Computed values

Calculations on MgCd2Se3 (space group Imm2) with r²SCAN+rVV10 shifted to the HSE06 gap yield a refractive index at 589 nm (along a) of 2.58, a refractive index at 589 nm (along b) of 2.55 and a refractive index at 589 nm (along c) of 2.54.

With HSE06 hybrid DFT, we obtain for Cs2Sb4S7 (space group P21/c, no. 14) a calculated least direct gap of 2.28 eV, a calculated band gap with spin-orbit coupling of 2.25 eV and a calculated least direct gap with spin-orbit coupling of 2.26 eV.